Calculated properties

## a free-standing (011) film of 12 cation layers cut from polar orthorhombic (Pca21) Hf0.5Zr0.5O2, polar axis c, Hf and Zr in alternate planes, with 1 × (OH⁻ added on the positive face and H⁺ added on the negative face) per 37 Å² cell
one-shot HSE06 on r2SCAN+rVV10 orbitals and geometries results
remark: not checked against measurements; rough, as the bare film leaves this phase
energy of reaction of the pristine film with H2O, per charge pair formed on its faces (negative if exothermic): -1.164 eV